{"compound": "(112̄0) rhombohedral Mn₂Ru₄GaGe surface", "space_group": "R3̄m, no. 166", "method": "DFT-r2SCAN", "remark": "on (11−20), O next to Mn, H to Mn and Ru, at a higher saddle than the lowest, with the bond at 1.36 Å", "ETS(H₂O dissociation, r²SCAN) [eV]": 0.066}
{"compound": "(011̄2) rhombohedral MoB₃ surface", "space_group": "R3̄m, no. 166", "method": "DFT-r2SCAN", "remark": "on (01−12), O nearest to B and Mo, H to B, at a higher saddle than the lowest, with the bond at 1.13 Å", "ETS(H₂O dissociation, r²SCAN) [eV]": -0.591}